Q: What does r²SCAN+rVV10 give for K2ZrAs2S6 (P-3)?
A: The avg. Bader charge (K) is 0.83 e, the avg. Bader charge (Zr) is 2.22 e, the avg. Bader charge (As) is 0.85 e and the avg. Bader charge (S) is -0.93 e.

Task: estimate the HSE result for MnSn2F6 (C2/c).
Answer: maximum absolute site-projected moment within Mn spheres 4.20 Bohr magnetons

Q: What does r²SCAN give for La5CoAl2 (Pbam)?
A: The shear modulus is 13.9 GPa, the elastic modulus is 37.4 GPa, the Poisson ratio is 0.34, the D_calc is 5.60 g/cm^3, the bulk modulus is 37.9 GPa and the A_U is 2.2.

Q: What does r²SCAN give for La4N2BrCl (P-6m2)?
A: The color coordinate L* is 76, the redness (a*) is -1, the b* is 62 and the C*_ab is 62.